As measured, ZnSe0.5Te0.5 (alloy, F-43m) at ambient pressure has a band gap of 2.12 eV. According to RS-DDH, ordered ZnSe₀.₅Te₀.₅ in P3m1 (under an applied pressure of 1 GPa) has a theoretical energy band gap of 1.51 eV.
At the DFT-r2SCAN level, LiSnBr₃ in P2₁/m shows a theoretical energy band gap of 2.82 eV.
At the TM level, In₄N₂PAs in Pmm2 shows a theoretical energy band gap of 0.00 eV.
According to DD-PBE0, Al4GaN5 in Immm has a theoretical energy band gap of 4.89 eV.
At the DFT-HSE06 level, ZrNiCuAl in F-43m (+0.75% biaxial strain in the (001) plane) shows a theoretical energy band gap of 0.00 eV.
At the DFT-HSE06 level, ZrPtPdZn in F4̄3m shows a theoretical energy band gap of 0.00 eV.
At the DFT-HSE06 level, Dy₂AsO₂ in I4/mmm (with the lattice vectors of Sc₂AsO₂) shows a theoretical energy band gap of 0.00 eV.
At the HSE03 level, MgTi₅ in P6̄m2 (under an applied pressure of 5 GPa) shows a theoretical energy band gap of 0.00 eV.